tetragonal ordered HfSn₀.₅Si₀.₂₅Ge₀.₂₅O₄ (P4̄m2), +1.6% uniaxial strain along [110]; r2SCAN meta-GGA; lattice constant a 6.706 Å; lattice constant c 6.450 Å; density 7.492 g/cm³; mean distance to the nearest neighbour 1.859 Å; shortest distance from Ge to its first shell of neighbours 1.757 Å; longest distance from Ge to its first shell of neighbours 1.757 Å